Compound, Symmetry, Theory, Remark, Highest zone-center phonon [cm⁻¹]
BaPbSn2S4, No. 12, DFT (PBEsol), without LO-TO splitting, 229
Ge3Si2C, No. 44, PET-MAD-S 1.6 (machine-learned potential), without LO-TO splitting, 582
Hg2SSe, No. 156, DFT (PBEsol), without LO-TO splitting, 244
In2SeS, No. 186, MACE-MPA-0+D3(BJ) (machine-learned potential), without LO-TO splitting, 276